Relaxed structures from a DFT study of the aqueous cleavage of the Hf-N bond of HfF3-NHHf(OH)3 (a cluster model of the oxidised surface of a nitride of Hf) by HF; 3 further explicit waters

They can include metastable forms and fragments. Learned potentials proposed many of the starting structures.

The reactants' complex (4 F, 11 H, 2 Hf, 1 N and 6 O atoms, singlet), relaxed in B3LYP-D4 in a continuum of water:
24
pbc="F F F"
O 1.501 0.78 -1.465
Hf -0.303 1.395 -0.833
O 0.54 2.385 0.755
O -1.482 2.793 -1.583
N -1.177 0.058 0.707
Hf 0.179 -1.472 1.762
F -0.892 -3.022 1.188
F 1.689 -2.399 2.665
F -0.855 -1.165 3.423
F -0.195 -2.354 -2.099
O -1.138 -0.101 -2.247
O 1.194 -1.677 -0.185
O 1.396 0.357 2.086
H 1.744 0.654 -2.393
H 0.054 3.02 1.301
H -1.546 3.169 -2.472
H -1.604 0.632 1.443
H -1.948 -0.487 0.305
H -2.096 -0.143 -2.387
H -0.774 -1.079 -2.22
H 1.586 -0.851 -0.558
H 0.623 -2.042 -0.971
H 2.363 0.315 2.145
H 1.14 1.236 1.633

The products' complex (4 F, 11 H, 2 Hf, 1 N and 6 O atoms, singlet), relaxed in B3LYP-D4 in a continuum of water:
24
pbc="F F F"
O 3.058 -0.532 1.677
Hf 1.096 -0.489 1.674
O 0.768 -1.942 0.273
O 0.746 -0.833 3.622
N -1.273 -0.305 1.653
Hf -1.297 0.429 -2.6
F -1.917 -0.873 -3.963
F -0.011 1.273 -3.874
F -2.176 -0.63 -1.132
F -2.782 1.708 -2.888
O 0.894 1.424 0.957
O -0.652 1.875 -1.037
O 0.476 -0.738 -1.987
H 4.018 -0.487 1.699
H 0.096 -2.63 0.391
H 1.48 -0.928 4.246
H -1.717 -1.075 2.161
H -1.605 0.558 2.093
H 1.699 1.953 0.859
H -0.027 1.694 -0.244
H -1.16 2.676 -0.84
H -1.656 -0.326 0.699
H 1.363 -0.547 -2.328
H 0.579 -1.254 -1.112

An intermediate (4 F, 11 H, 2 Hf, 1 N and 6 O atoms, singlet), relaxed in B3LYP-D4 in a continuum of water:
24
pbc="F F F"
O -0.463 1.589 2.395
Hf 0.188 1.324 0.519
O 0.541 0.909 -1.72
O 0.948 3.118 0.044
N -1.058 -0.527 0.096
Hf -0.315 -2.635 -0.426
F 0.412 -1.696 -2.084
F 0.532 -4.382 -0.916
F -0.878 -3.204 1.4
F -2.051 -3.093 -1.268
O 1.885 0.329 1.053
O -1.776 2.315 -0.246
O 1.68 -2.15 0.475
H -1.256 2.07 2.671
H 0.568 -0.042 -1.991
H 0.969 3.589 -0.799
H -1.679 -0.629 0.907
H -1.688 -0.293 -0.681
H 1.291 1.353 -2.144
H 1.839 -1.176 0.747
H -2.645 1.969 0.016
H -1.832 3.281 -0.167
H 2.772 0.695 0.929
H 2.016 -2.714 1.189

The products' complex (4 F, 11 H, 2 Hf, 1 N and 6 O atoms, singlet), relaxed in B3LYP-D4 in a continuum of water:
24
pbc="F F F"
O 0.904 1.301 -1.511
Hf -1.015 1.262 -0.732
O -1.089 -0.757 -0.979
O -0.575 1.819 1.125
N -3.256 1.014 0.03
Hf 2.366 -1.507 1.327
F 2.033 -2.556 2.975
F 1.506 0.205 1.954
F 3.079 -3.061 0.294
F 4.172 -0.902 1.878
O -1.789 2.649 -1.945
O 2.487 -0.463 -0.618
O 0.309 -2.104 0.711
H 1.36 2.142 -1.661
H -1.78 -1.256 -1.436
H 1.853 0.275 -0.978
H -3.331 0.337 0.795
H -3.65 1.893 0.381
H -2.526 3.25 -1.772
H 0.158 1.329 1.551
H 2.869 -0.918 -1.384
H -3.89 0.69 -0.707
H 0.06 -3.04 0.679
H -0.256 -1.604 0.022
